DFT results

crystal  case  functional  remark  initial-state O 1s binding-energy shift (relative to its element's mean in the defect-free film) [eV]  initial-state O 1s binding-energy shift (relative to the same atom without the defect) [eV]
In-Ga-Zn oxide (amorphous, 2:3:1 metal atomic ratio)  O atom (bonded to 2 In, 1 Ga and 1 Zn; 3.36 Å from the defect) at interstitial H (charge -1; as H on metal; nearest metals In at 1.8 Å, Ga at 1.9 Å, In at 2.5 Å, Zn at 2.6 Å and In at 3.2 Å)  DFT-r2SCAN  not checked against measurements; a learned potential made the glass; usually not the lowest form at this charge; without the cell's charged background, about 0.2 eV higher per unit of positive charge; with the core hole its sign may differ  0.78  0.31
amorphous gallium zinc oxide with an atomic Ga:Zn ratio of 5:1  O atom (bonded to 2 Ga and 1 Zn; 2.72 Å from the defect) at interstitial H (charge -1; as H on metal; nearest metals Zn at 1.7 Å, Ga at 1.7 Å, Zn at 2.5 Å, Ga at 2.9 Å and Ga at 3.1 Å)  DFT-r2SCAN  not checked against measurements; a learned potential made the glass; usually not the lowest form at this charge; without the cell's charged background, about 0.2 eV higher per unit of positive charge; with the core hole its sign may differ  -0.32  0.00
amorphous indium gallium oxide with an atomic In:Ga ratio of 1:2  O atom (neighbours Ga at 1.96 Å (which has 5 O), Ga at 1.98 Å (5 O), In at 2.23 Å (5 O), In at 2.29 Å (5 O); 3.21 Å from the defect) at interstitial H (charge -1; as H on metal; nearest metals Ga at 1.8 Å, In at 2.1 Å, In at 2.4 Å, In at 3.3 Å and Ga at 3.5 Å)  DFT-r2SCAN  not checked against measurements; a learned potential made the glass; usually not the lowest form at this charge; includes a lasting rearrangement of the glass; without the cell's charged background, about 0.2 eV higher per unit of positive charge; with the core hole its sign may differ  -0.41  -0.56
In-Ga-Zn oxide (amorphous, 3:1:1 metal atomic ratio)  O atom (bonded to 3 In and 1 Zn; 3.78 Å from the defect) at interstitial H (charge -1; as H on metal; nearest metals Zn at 1.6 Å, In at 1.9 Å, In at 2.3 Å, Zn at 3.0 Å and Zn at 3.5 Å)  DFT-r2SCAN  not checked against measurements; a learned potential made the glass; usually not the lowest form at this charge; without the cell's charged background, about 0.2 eV higher per unit of positive charge; with the core hole its sign may differ  0.32  -0.06
amorphous InGaZnO4 of low density (5.53 g/cm³)  O atom (bonded to 2 In and 1 Ga; 3.16 Å from the defect) at two interstitial H from a split H2 (charge 0; as one H on metal and a hydroxyl; the metals nearest to either H are Zn at 1.6 Å, Ga at 2.4 Å, Zn at 2.5 Å, Ga at 2.6 Å and Zn at 2.7 Å)  DFT-r2SCAN  not checked against measurements; a learned potential made the glass; with the core hole its sign may differ  -0.22  0.17
amorphous In-Ga oxide (In:Ga = 1:1)  O atom (bonded to 3 In and 1 Ga; 2.77 Å from the defect) at an O vacancy with one H 3.0 Å away (charge +1; as H on metal; the missing O was bonded to 2 In and 2 Ga; the metals nearest to the vacant site are In at 2.2 Å, Ga at 2.4 Å, Ga at 2.4 Å, In at 2.8 Å and Ga at 3.4 Å)  DFT-r2SCAN  not checked against measurements; a learned potential made the glass; without the cell's charged background, about 0.2 eV higher per unit of positive charge; with the core hole its sign may differ  -0.40  -0.08
In-Ga-Zn oxide (amorphous, 2:1:3 metal atomic ratio)  O atom (bonded to 2 In, 1 Ga and 1 Zn; to 2 In and 1 Zn without the defect; 2.85 Å from the defect) at interstitial H (charge +1; as a hydroxyl; nearest metals Zn at 2.4 Å, Zn at 2.5 Å, In at 2.5 Å, Ga at 2.7 Å and In at 2.7 Å)  DFT-r2SCAN  not checked against measurements; a learned potential made the glass; includes a lasting rearrangement of the glass; without the cell's charged background, about 0.2 eV higher per unit of positive charge; with the core hole its sign may differ  0.10  0.08